VSCl (C2/m) by r2SCAN+rVV10 => volume 20 Å³/atom
orthorhombic In1 Ir1 O5 Ti1 (Pnma, #62) by r2SCAN+U => density 8.05 g/cm³, energy above competing phases 81 meV/atom
tetragonal Ga2 Ir1 Zn1 (P4₂/mnm, #136) by r²SCAN => formation energy -0.4 eV/atom
orthorhombic F5 Fe1 Mn1 (Pmma, #51), (100) surface by r2SCAN+U => surface energy 0.5 J/m2
tetragonal B1 H4 Li1 (P4₂/n, #86), (110) surface by r²SCAN => ionization potential 7.9 eV
orthorhombic Ge1 P2 Sr5 (Pna2₁, #33) by r²SCAN => formation energy -1.0 eV/atom
orthorhombic B1 Co1 Ti1 (Pnma, #62) by the RPA on formation and cohesion (on r2SCAN's orbitals) => cohesive energy by the RPA 5.43 eV per atom
trigonal Al2 Cr1 Te4 (P-3m1, #164) by r²SCAN => volume 31 Å³/atom
cubic Al4 Ni3 O12 Sm1 (Im-3, #204) by r²SCAN => formation energy -2.5 eV/atom
orthorhombic Cr2 Se6 Zn1 Zr1 (Pmma, #51) by r2SCAN+rVV10 => formation energy -1.1 eV/atom
monoclinic Na1 Nb1 O6 Rh2 (C2/m, #12) by r²SCAN => density 5.16 g/cm³, energy above competing phases 120 meV/atom, cohesive energy 5.24 eV/atom
monoclinic Bi4 Co1 Pd5 Se4 (C2, #5) by r²SCAN => bulk modulus 58 GPa
monoclinic Au1 Na3 Pd2 Se4 (Cm, #8) by r²SCAN => density 5.26 g/cm³, energy above competing phases 38 meV/atom, cohesive energy 3.24 eV/atom
YZnAsO (R-3m) by r2SCAN+rVV10 => density 5.92 g/cm³, cohesive energy 5.04 eV/atom
tetragonal Mn1 Nb8 S8 Ta7 (P4mm, #99), double counting: fixed, bands: pbesol, kelvin: 600 by PBEsol+DMFT at 600 K with a fixed double counting, paramagnetic => paramagnet's gap by DMFT 0.0 eV, paramagnet's largest lasting local moment along one axis by DMFT 1.97 μB, largest instantaneous local moment along one axis by DMFT 2.68 μB
rhombohedral Mn1 Ta1 (R-3m, #166) by r²SCAN => bulk modulus 154 GPa
CaPb3OSe3 (P4/mmm) by r2SCAN+rVV10 => volume 26 Å³/atom
Gd2S3-type Y₂O₃ by r²SCAN => density 5.86 g/cm³, energy above competing phases 101 meV/atom, cohesive energy 7.12 eV/atom [experiment: Y2O3 (bcc, Ia-3): density = 5.03 g/cm³; Y2O3 (cubic, Ia-3): cohesive energy = 7.27 eV per atom (atomization enthalpy at 298 K, thermochemical cycle)]
tetragonal Lu2 Ni1 O5 (P4₂/mbc, #135) by r2SCAN+U => formation energy -2.7 eV/atom
monoclinic Bi3 Mo2 O12 Sc1 (C2/c, #15) by HSE => computed band gap 4.2 eV
monoclinic Cu3 O5 W1 (Pc, #7) by r2SCAN+U => density 6.31 g/cm³, energy above competing phases 69 meV/atom
monoclinic Ga4 O7 Sr1 (C2/c, #15) by r²SCAN => formation energy -2.3 eV/atom
tetragonal Fe2 Nb1 P1 Sc1 Si1 (P4/nmm, #129) by r²SCAN => density 5.96 g/cm³, energy above competing phases 54 meV/atom, cohesive energy 5.43 eV/atom, states at Fermi level 0.35 per eV per atom
monoclinic Al2 Cu3 Mg1 O6 (C2/m, #12), double counting: following, bands: pbesol, kelvin: 600 by PBEsol+DMFT at 600 K => magnetic ions' share of the states at the poorer edge of the gap by DMFT, taken as 0 if there is no gap or a wide band sets it 0.00 %